DFT results

Task: estimate the transition-state theory with Eckart tunneling on ωB97M-V//ωB97X-D3(BJ) result for the gas-phase silylation Ir(C2H4)2Cp + SiH4 → Ir(C2H4)2(SiH3) + CpH (remark: not checked against measurements).
Answer: log10 of the rate constant in cm³ molecule⁻¹ s⁻¹ (100 °C, high-pressure limit) -31.2, log10 of the rate constant in cm³ molecule⁻¹ s⁻¹ (200 °C, high-pressure limit) -27.3, log10 of the rate constant in cm³ molecule⁻¹ s⁻¹ (300 °C, high-pressure limit) -24.8 and log10 of the rate constant in cm³ molecule⁻¹ s⁻¹ (400 °C, high-pressure limit) -22.9

Q: What does r²SCAN give for the Hᵢ-Hᵢ associate in HfZrO₄ (HZO) (#7) (defect with net charge -2 in the polar orthorhombic polymorph, (001) planes occupied alternately by hafnium and zirconium) (remark: such values missed their lab check)?
A: The initial-state O 1s binding-energy shift from the perfect crystal (one atom 3.1 Å from the defect's centre) is -0.21 eV, the initial-state O 1s binding-energy shift from the perfect crystal (one atom 3.2 Å from the defect's centre) is -0.41 eV, the initial-state O 1s binding-energy shift from the perfect crystal (mean over 2 atoms 3.5 Å from the defect's centre) is -0.12 eV, the initial-state O 1s binding-energy shift from the perfect crystal (one atom 4.2 Å from the defect's centre) is -0.41 eV, the initial-state O 1s binding-energy shift from the perfect crystal (one atom 4.3 Å from the defect's centre) is -0.57 eV and the initial-state O 1s binding-energy shift from the perfect crystal (one atom 4.4 Å from the defect's centre) is -0.39 eV.

Q: What does GGA-PBEsol give for Bi2Ir2O7 (Fd-3m) (r2SCAN structure)?
A: The product ρλ of resistivity and mean free path (constant mean free path) is 22.6 ×10⁻¹⁶ Ω m².

Task: estimate the rev-vdW-DF2 with spin-orbit coupling result for 3-layer MoSe₂ with AbA BcB CaC stacking (stacking read from the bottom up, capitals denote anions, doped in a symmetric double-gate geometry, carrier temperature 300 K, ions clamped, steps taken as upper minus lower vacuum after extrapolating each to halfway between the outermost atomic planes) (remark: the same calculation in r2SCAN+rVV10 missed its lab check).
Answer: electrostatic potential step with 3×10¹³ holes per cm² -48.6 mV, electrostatic potential step with 1×10¹³ holes per cm² -87.7 mV, electrostatic potential step with 0.3×10¹³ holes per cm² -102.4 mV, electrostatic potential step with no carriers -109.0 mV, electrostatic potential step with 0.3×10¹³ electrons per cm² -99.8 mV and electrostatic potential step with 1×10¹³ electrons per cm² -80.6 mV

Q: What does rev-vdW-DF2 give for the surface reaction CH₂C(C)C(ads) + O(ads) → CHC(C)C(ads) + OH(ads) on Ru(10-15) (remark: this method missed its lab check)?
A: The activation barrier from the separately adsorbed reactants is 2.05 eV.

Q: What does RPBE give for Cl at the coincidence interface of Mo(110) with Ru(0001) (one solute atom per 1.05 nm², matched at 15:16 surface cells, rotated by 24.7°, Ru strained by 3% and 0.9%) (remark: the same calculation in r2SCAN missed its lab check; an idealized interface, with no sites tried inside the Ru)?
A: The Rice-Wang change in the work of separation per solute atom (negative if embrittling) (solute on the Mo fracture surface) is -4.75 eV.

Task: estimate the B2GP-PLYP-D3(BJ)//ωB97X-D3(BJ) result for the reaction SiF₂(OSiH₃)(g) → SiF₂(g) + SiH₃O(g) (remark: not checked against measurements).
Answer: bond dissociation energy at 0 K 3.75 eV

Q: What does ωB97M-V//ωB97X-D3(BJ) give for the gas-phase dissociation GeH2(iBu)⁺ → GeH2⁺ (as loosely held pieces) + iBu (remark: not checked against measurements)?
A: The dissociation energy at 0 K is 3.90 eV.

Task: estimate the scalar-relativistic r2SCAN result for an isolated pair of neutral Si and Cr atoms (lowest electronic state found).
Answer: energy of the next electron configuration found above the lowest (0.3 Å apart) 0.24 eV, energy of the next electron configuration found above the lowest (0.35 Å apart) 0.42 eV, energy of the next electron configuration found above the lowest (0.7 Å apart) 0.43 eV, energy of the next electron configuration found above the lowest (0.8 Å apart) 0.08 eV, energy of the next electron configuration found above the lowest (0.9 Å apart) 0.44 eV and energy of the next electron configuration found above the lowest (1 Å apart) 0.06 eV

Q: What does r²SCAN give for an O atom (bonded to 1 In, 1 Ga and 1 Zn; 3.21 Å from the defect) at an O vacancy holding one H (charge -1; as H on metal; the missing O was bonded to 1 In and 2 Ga; nearest metals Ga at 1.6 Å, Ga at 1.8 Å, In at 2.3 Å, Zn at 3.2 Å and Zn at 3.2 Å) in low-density non-crystalline InGaZnO₄ (mass density 4.75 g/cm³) (remark: not checked against measurements; a learned potential made the glass; metals trap two of the electrons, and in HSE06 such forms are almost never as stable as charge +1; without the cell's charged background, about 0.2 eV higher per unit of positive charge; with the core hole its sign may differ)?
A: The initial-state O 1s binding-energy shift (relative to its element's mean in the defect-free film) is -0.08 eV and the initial-state O 1s binding-energy shift (relative to the same atom without the defect) is -0.06 eV.

Q: What does LAK give for Ni₄SiY (#65) (a < b setting) (remark: not checked against measurements)?
A: The ballistic conductance per area (across the (111) plane) is 0.652 ×10¹⁵ S/m² and the ballistic conductance per area (mean over all planes) is 0.664 ×10¹⁵ S/m².

Task: estimate the ωB97X-D3(BJ) result for gaseous TeO2F⁺ (singlet, rearranged, cation of: fluorodioxotellurium).
Answer: Hirshfeld charge on the Te atom 1.19 e, Hirshfeld charge on each O atom -0.05 e and Hirshfeld charge on the F atom -0.09 e

Q: What does transition-state theory on rev-vdW-DF2//r2SCAN+rVV10 (no better than guessing on published processes) give for the initial uptake of (2,4-dimethylpentadienyl)(ethylcyclopentadienyl)ruthenium after the inhibitor butanal (100 Pa; a full layer wherever it stays) on bare Ru(0001) versus methylated amorphous SiO2 (a model of SiOCH), with 2.8 Si-CH3 and 1.4 OH per nm² (precursor at 10 Pa) (remark: this method missed its lab check on sticking probabilities; first steps on ideal surfaces, not a film's selectivity; one patch of a glass that a learned potential made; the limits are for a further step that takes 1 s or no time; the slab may have a lower form; this approach missed its lab check on selectivity; uptake on Ru(0001) may be too high; uptake on SiOCH may be too low)?
A: The lower limit of log10 of the uptake rate on Ru(0001) over that on SiOCH (150 °C) is -1.5 and the upper limit of log10 of the uptake rate on Ru(0001) over that on SiOCH (150 °C) is 0.0.

Q: What does HSE give for the Hᵢ-Hᵢ associate in HfSiO₄ (hafnium orthosilicate) (#141) (charge -1, spin 1/2, about C2 symmetry, nucleus: O with 1 Si at 1.64 Å and 2 Hf at 2.12 to 2.31 Å, 1.98 Å from the atom with the most spin, mean of 2 alike) (remark: this charge is never the stable one)?
A: The isotropic ¹⁷O hyperfine coupling a is -24.7 MHz, the axial ¹⁷O hyperfine coupling b (A∥ = a + 2b) is -8.66 MHz, the net spin on the atom (in its Voronoi cell) is 0.047 electrons, the net s spin on the atom (in its PAW sphere) is 0.003 electrons and the net p spin on the atom (in its PAW sphere) is 0.040 electrons.

Task: estimate the RPBE result for IrO₂ (iridium dioxide) (#136) (remark: not checked against measurements).
Answer: squared Drude plasma energy (along a) 16.0 eV² and squared Drude plasma energy (along c) 9.19 eV²

Task: estimate the r²SCAN result for a Zn atom (bonded to 5 O; to 4 O without the defect; 3.31 Å from the defect) at an O vacancy (charge +2; the missing O was bonded to 2 In and 2 Ga; nearest metals Ga at 2.2 Å, In at 2.3 Å, In at 2.5 Å, Ga at 2.8 Å and Zn at 3.3 Å) in amorphous In-Ga-Zn oxide (In:Ga:Zn = 4:1:1) (remark: not checked against measurements; a learned potential made the glass; includes a lasting rearrangement of the glass; without the cell's charged background, about 0.2 eV higher per unit of positive charge; with the core hole its sign may differ).
Answer: initial-state Zn 1s binding-energy shift (relative to its element's mean in the defect-free film) 0.32 eV and initial-state Zn 1s binding-energy shift (relative to the same atom without the defect) -0.08 eV

Q: What does PW6B95-D3(BJ)//ωB97X-D3(BJ) give for the reactant complex of the gas-phase reaction Al(CH3)3 + SiH(OSiH3)3 → AlH(CH3)2 + Si(CH3)(OSiH3)3 (singlet; second reactant: a molecular model of a hydride; surface modeled: silica) (remark: not checked against measurements)?
A: The enthalpy at 298 K relative to the separated reactants is -60.8 kJ/mol.

Task: estimate the r2SCAN+rVV10 result for MoOF4 adsorbed on a full inhibitor layer of (dimethylamino)trimethylsilane (bound by SiMe3(NMe2) → SiC5H14N* + ½ H2; 2.0 per nm²) on clean W(110) surface (1.48 nm² surface unit cell) (remark: not checked against measurements).
Answer: molecular adsorption energy (negative if bound) -2.01 eV

Q: What does PBEsol on HSE06 geometries give for the B_Si-O_N associate in β-silicon nitride (#176) (charge -1, spin 1/2, on the N site with 3 Si at a mean 1.74 Å, about C1 symmetry, nucleus: Si with 4 N at 1.72 to 1.76 Å, 3.1 Å from the atom with the most spin) (remark: this charge is never the stable one; the isotropic part lacks core polarization)?
A: The isotropic ²⁹Si hyperfine coupling a is -99.6 MHz and the axial ²⁹Si hyperfine coupling b (A∥ = a + 2b) is -3.89 MHz.

Task: estimate the rev-vdW-DF2 result for 1,3-diisopropyltriazene adsorbed on bare Cu(111) (molecularly adsorbed at 0.67 per nm²) (remark: the same calculation in r2SCAN+rVV10 missed its lab check).
Answer: adsorption energy (negative if bound) -1.27 eV

Task: estimate the rev-vdW-DF2//r2SCAN+rVV10 result for the etch step CCl4(g) → CCl3 (on 2 Re) + Cl (on 3 Re), where the CCl3 is held only through its Cl, with no bond from its C to the surface (CCl4 breaking its C-Cl bond) on clean Re(0001) surface (surface unit cell of 1.05 nm²) (remark: not checked against measurements; a far lower form of the product probably exists).
Answer: reaction energy (from the separated reactants to the product) -2.02 eV

Task: estimate the r²SCAN result for (0001) intrinsic stacking fault of type I1 with an Li interstitial in ZnO (zinc(II) oxide) (#186) (q = +1).
Answer: Bader charge of Li (on the lowest site in the fault) 0.87 e, distance from Li to its nearest atom (on the lowest site in the fault) 1.87 Å, Bader charge of Li (far from the fault) 0.88 e and distance from Li to its nearest atom (far from the fault) 1.916 Å

Q: What does RPBE//rev-vdW-DF2 give for H adatom on Mo(110) already carrying 7.1 SiCl species/nm² (1.12 nm² surface supercell) (remark: the same calculation in rev-vdW-DF2 missed its lab check on clean surfaces)?
A: The formation energy (against H2(g)) is -0.06 eV and the change in adsorption energy from the clean surface (positive if weaker) is 0.52 eV.

Q: What does r2SCAN + a Boltzmann size-effect model give for half-Heusler MgPtSb (monocrystalline with (110) top facet, current flow in the plane of that facet and normal to [1-10], zero surface specularity) (remark: not checked against measurements; its bulk resistivity comes from a calculation that missed its lab check)?
A: The square-wire resistivity at 295 K (5 nm wide) is 32.6 μΩ cm, the square-wire resistivity at 295 K (10 nm wide) is 22.3 μΩ cm and the square-wire resistivity at 295 K (20 nm wide) is 16.8 μΩ cm.